Calculated properties

We ran HSE06 on La3Pd3Ag3Al5Ga in #3 (well-separated dopants) (remark: doubtful: it includes the strain energy of another functional's geometry) and found that its pair interaction energy (negative = attractive) is -0.013 eV.
We ran r2SCAN on Y8SbB18 in #160 (middle dopant pair) (remark: doubtful) and found that its pair interaction energy (negative = attractive) is 0.597 eV.
When Ga2Al10SiAs5Sb6 in #8 (two dopants in close proximity) is calculated with LDA (remark: doubtful: it includes the strain energy of another functional's geometry), the pair interaction energy (negative = attractive) is -0.018 eV.
We ran PET-MAD-S 1.6 (machine-learned potential) on In8PoS7Se4 in #1 (well-separated dopants) and found that its pair interaction energy (negative = attractive) is -0.061 eV.
When MnHg7S8 in #115 (well-separated dopants) is calculated with MACE-MPA-0+D3(BJ) (machine-learned potential), the pair interaction energy (negative = attractive) is -0.006 eV.
We ran r2SCAN+D3(BJ) on MoPt7N16 in P-1 (far pair) (remark: doubtful) and found that its pair interaction energy (negative = attractive) is 0.022 eV.
When Hf2Nb16C15 in C2/m (middle pair) is calculated with PET-OMAD-S (machine-learned potential), the pair interaction energy (negative = attractive) is 0.041 eV.
We ran r2SCAN+rVV10 on La6Pd12PtZn4 in #229 (well-separated dopants) (remark: doubtful: it includes the strain energy of another functional's geometry) and found that its pair interaction energy (negative = attractive) is -0.005 eV.